{"compound": "β-trisilicon tetranitride", "space_group": "P6_3/m, No. 176", "system": "O–Ge defect pair (O_{i}–Ge_{Si})", "method": "r²SCAN", "remark": "the host may rearrange around Ge_Si–O_i(-2); the host may rearrange around O_i(-2)", "binding energy of the complex (positive if bound) for Ge_{Si}⁰ + O_{i}²⁻ -> (Ge_{Si}–O_{i})²⁻ [eV]": 0.21}